Computed values

near-interface N_O in a-SiO2/a-InGaZnO4 (model 2), in the amorphous InGaZnO4, 1.5 Å away from interface 1 by DFT-HSE06 (remark: one site in one model; a metastable level; the glass itself may hold the carrier; the defect moves or rebonds away from this site; an unsure charge correction; this method missed its lab check) => trap energy ET − EV for the +4/+3 transition, with respect to the a-InGaZnO4 valence band 2.54 eV, trap energy ET − EV for the +3/+2 transition, with respect to the a-InGaZnO4 valence band 2.18 eV